Calculations on gaseous SnCl3(OSiMe3)⁻ (doublet, anion of: trichloro(trimethylsiloxo)tin) with ωB97X-D3(BJ) yield a largest Cl-Sn-O angle of 100 degrees.
With PBEsol on r²SCAN+rVV10 geometries, we obtain for a free-standing (10-10)-cut membrane of corundum-structured Al2O3 (R-3c) comprising 12 cationic layers (indexed on a 4.8 × 4.8 × 13.0 Å cell, with 3 × (O replaced by 2 F) on each face per 62 Å² cell) (remark: not checked against measurements) a surface energy (mean of both faces, relative to the crystal and free HF and H2O at 0 K) of 0.5 J/m2, an energy relative to the bulk α (corundum, R-3c) phase and free HF and H2O at 0 K of 78.4 meV per cation, an energy change from the bare film (per O replaced by 2 F, taking up HF and giving off H2O, negative if favorable) of -2.314 eV and a magnitude of the difference between its faces' vacuum levels of 0.01 eV.
With transition-state theory with Eckart tunneling on PBE0-D3(BJ)//ωB97X-D3(BJ), we obtain for the gas-phase reaction CH3C(O)OH + Si(NH2)4 → NH3 + Si(NH2)3(OC(O)(CH3)) (second reactant: a molecular model of an amino group; surface modeled: silicon nitride) (remark: not checked against measurements; overstated, as the saddle lies below the reactants) a log10 of the rate constant in cm³ molecule⁻¹ s⁻¹ (100 °C, high-pressure limit) of -11.8, a log10 of the rate constant in cm³ molecule⁻¹ s⁻¹ (200 °C, high-pressure limit) of -12.5, a log10 of the rate constant in cm³ molecule⁻¹ s⁻¹ (300 °C, high-pressure limit) of -12.9 and a log10 of the rate constant in cm³ molecule⁻¹ s⁻¹ (400 °C, high-pressure limit) of -13.2.
Calculations on splitting of chemisorbed AlH(CH3)2I into adsorbed AlH(CH3)2 and an iodine adatom on Al-terminated Al3Ti(110) with rev-vdW-DF2 (remark: this method missed its lab check; a bond is so stretched that an adsorbate may be little more than its pieces; the path may not begin at the reactant's pose) yield an activation barrier from the adsorbed reactant of 0.15 eV.